Calculated properties

compound & space group & case & method & result \\
\hline
RbCuTiN2 & P-4m2 & +0.75% uniaxial strain along [001] & GGA-PBEsol & lattice constant a 3.561 Å; lattice constant c 6.468 Å; density 4.553 g/cm³; mean distance to the nearest neighbour 2.190 Å; shortest distance from Cu to its first shell of neighbours 2.011 Å; longest distance from Cu to its first shell of neighbours 2.011 Å \\
monoclinic Ru3AuAlB7 & Pm & +2% equibiaxial strain in (001), other strain components zero & PET-MAD-S 1.6 (machine-learned potential) & energy relative to the unstrained cell 12.24 meV/atom; mean in-plane stress, positive in tension 9.024 GPa \\